At the harmonic transition-state theory on rev-vdW-DF2 level, the surface reaction AlH(N(CH3)2)(ads) → Al(N(CH3)2)(ads) + H(ads) on Mo(110) (remark: this method missed its lab check on barriers) shows a log10(k_rev/s⁻¹) at 300 °C, per site at unit coverages of 10.7.